Simulation summary

crystal & symmetry & case & method & distance between the slab's top and bottom atomic planes, not counting H [Å] & minimum pair distance r_min (H atoms omitted) [Å] \\
\hline
(11-20) ordered Ge0.75Sn0.25 surface & R3m & film thickness: 4.2 Å, termination: H & DFT (PBE) & 2.174 & 2.463 \\
(110) zinc-blende SnC surface & - & film thickness: 9.0 Å, termination: H & DFT (r2SCAN) & 7.128 & 2.164 \\
(001) diamond cubic Si surface & Fd-3m & film thickness: 8.2 Å, termination: H & DFT (PBEsol) & 6.744 & 2.342 \\
(001) ordered Ge0.25Si0.75 surface & Cmcm & film thickness: 7.8 Å, termination: H & DFT (PBE) & 5.989 & 2.361 \\